Simulation summary

With DFT-PBE, we obtain for trigonal barium titanium niobium oxide Ba<sub>3</sub>Ti<sub>2</sub>NbO<sub>9</sub> (P-3m1) an electronic DOS in a window of about ±0.4 eV centered on the Fermi energy of 0.198 states/eV per atom and a ΔE<sub>mix</sub> vs. Pm-3m BaTiO<sub>3</sub> and Pm-3m BaNbO<sub>3</sub> of -22.58 meV per atom.
With DFT-HSE06, we obtain for rhombohedral AlBAsSb (R3m) a computed E<sub>g</sub>^dir of 1.811 eV.
With WC, we obtain for a substitutional In atom in face-centered cubic gold (x_In = 12.5%) (remark: doubtful: the k-mesh, or the interpolation on it, may be too coarse) an electronic DOS in a window of about ±0.4 eV centered on the Fermi energy of 0.279 states/eV per atom.
With DFT-r2SCAN, we obtain for rhombohedral hafnium niobium carbide Hf<sub>3</sub>Nb<sub>2</sub>C<sub>5</sub> (R-3m) a ΔE<sub>f</sub> of -0.98 eV per atom.